Simulation summary

The C–S complex (CO–SO) in monoclinic hafnium oxide (P2<sub>1</sub>/c, monoclinic) (charge -1, spin 1/2, on the O site with 4 Hf at a mean 2.20 Å and the O site with 3 Hf at a mean 2.08 Å, about C1 symmetry, nucleus: Hf with 6 O at 2.09 to 2.21 Å and 1 S at 2.42 Å, 4.55 Å from the atom with the most spin) was studied in DFT-HSE06 (remark: this charge is never the stable one), where its net spin on the atom (in its Voronoi cell) equals 0.039 electrons, its net s spin on the atom (in its PAW sphere) equals 0.002 electrons, its net p spin on the atom (in its PAW sphere) equals 0.003 electrons and its net d spin on the atom (in its PAW sphere) equals 0.022 electrons.
Within r2SCAN on HSE06 geometries, Al on Si's site next to B on Si's site in 3C-SiC (F-43m) (3C polytype, charge -1, spin 1/2, about Cs symmetry, nucleus: C with 3 Si at 1.85 to 1.87 Å and 1 Al at 1.98 Å, 3.39 Å from the atom with the most spin) is found to have a net spin on the atom (in its Voronoi cell) of 0.031 electrons.
Within DFT-HSE06, the La–Ta complex (LaZr–TaHf) in HZO (Pc, monoclinic) (polar orthorhombic phase, Hf and Zr in alternate (001) planes, charge -1, spin 1/2, about C1 symmetry, nucleus: La with 8 O at 2.25 to 2.93 Å, part of the defect, 3.74 Å from the atom with the most spin) is found to have a net spin on the atom (in its Voronoi cell) of 0.001 electrons.
An As dopant on a Ga site (AsGa) in gallium phosphide (charge -1, spin 1/2, about C3v symmetry, nucleus: P with 4 Ga at 2.36 to 2.37 Å, 3.68 Å from the atom with the most spin, mean of 3 alike) was studied in PBEsol on HSE06 geometries (remark: a mean over unlike nuclei or directions), where its net spin on the atom (in its Voronoi cell) equals 0.007 electrons.
Within r2SCAN on HSE06 geometries, the Hf–Si complex (HfAl–SiAl) in alpha-alumina (charge -1, spin 1/2, about C3 symmetry, nucleus: Hf with 6 O at 1.99 to 2.22 Å, part of the defect, 2.66 Å from the atom with the most spin) (remark: this charge is never the stable one) is found to have a net spin on the atom (in its Voronoi cell) of 0.042 electrons.
Within PBEsol on HSE06 geometries, Rh on Ge's site in rutile GeO2 (P42/mnm) (charge +1, spin 1, about D2h symmetry, nucleus: Rh with 6 O at 1.91 to 1.92 Å, part of the defect and with the most spin) is found to have a net spin on the atom (in its Voronoi cell) of 0.913 electrons.
Te on Si's site next to Zn on Si's site in diamond cubic Si (Fd-3m) (charge +1, spin 1/2, about Cs symmetry, nucleus: Te with 3 Si at 2.58 to 2.59 Å and 1 Zn at 2.69 Å, part of the defect, 3.94 Å from the atom with the most spin) was studied in r2SCAN on HSE06 geometries (remark: probably depends on the cell's size), where its net spin on the atom (in its Voronoi cell) equals 0.004 electrons.
A vanadium dopant on a Si site in β-silicon nitride (P6<sub>3</sub>/m, hexagonal) (charge -2, spin 3/2, about Cs symmetry, nucleus: Si with 4 N at 1.65 to 1.77 Å, 3.0 Å from the atom with the most spin, mean of 2 alike) was studied in DFT-HSE06, where its net spin on the atom (in its Voronoi cell) equals 0.016 electrons, its net s spin on the atom (in its PAW sphere) equals 0.003 electrons, its net p spin on the atom (in its PAW sphere) equals 0.004 electrons and its net d spin on the atom (in its PAW sphere) equals 0.003 electrons.
Within DFT-HSE06, the Be–vacancy complex (BeGa–VAs) in gallium arsenide (charge +1, spin 1/2, about Cs symmetry, nucleus: Ga with 3 As at 2.40 to 2.41 Å, 4.22 Å from the atom with the most spin, mean of 2 alike) (remark: this charge is never the stable one) is found to have a net spin on the atom (in its Voronoi cell) of 0.095 electrons, a net s spin on the atom (in its PAW sphere) of 0.003 electrons, a net p spin on the atom (in its PAW sphere) of 0.035 electrons and a net d spin on the atom (in its PAW sphere) of 0.001 electrons.
Within DFT-HSE06, a Ru dopant on a Zr site (RuZr) in monoclinic zirconia (charge -3, spin 1/2, about C1 symmetry, nucleus: Zr with 7 O at 1.98 to 2.30 Å, 3.65 Å from the atom with the most spin) (remark: this charge is never the stable one) is found to have a net spin on the atom (in its Voronoi cell) of 0.007 electrons and a net d spin on the atom (in its PAW sphere) of 0.006 electrons.
The Si–Y complex (SiHf–YHf) in hafnon (hafnium silicate) (charge 0, spin 1/2, about Cs symmetry, nucleus: O with 1 Si at 1.61 Å and 2 Hf at 2.12 to 2.27 Å, 2.7 Å from the atom with the most spin, mean of 2 alike) was studied in r2SCAN on HSE06 geometries (remark: a lower, rearranged state exists), where its net spin on the atom (in its Voronoi cell) equals 0.036 electrons.
Within PBEsol on HSE06 geometries, a Sn dopant on an Al site (SnAl) in aluminum nitride (charge 0, spin 1/2, about Cs symmetry, nucleus: Sn with 4 N at 2.10 to 2.16 Å, part of the defect and with the most spin) (remark: this charge is never the stable one) is found to have a net spin on the atom (in its Voronoi cell) of 0.231 electrons.